Simulation summary

* W at the (11-21)[1-100] symmetric tilt grain boundary in hcp Ru, 1.19 solute atoms per nm²: PBEsol (remark: the same calculation in r2SCAN missed its lab check) strongest-binding-site segregation energy, relative to the most stable site in bulk Ru (negative if bound) -0.17 eV
* gaseous WH2F3⁻, singlet, anion of: trifluorodihydridotungsten: PBE0-D3(BJ)//ωB97X-D3(BJ) (remark: a ground state's spin is unsure) relative electronic energy of the triplet (singlet = 0) 0.03 eV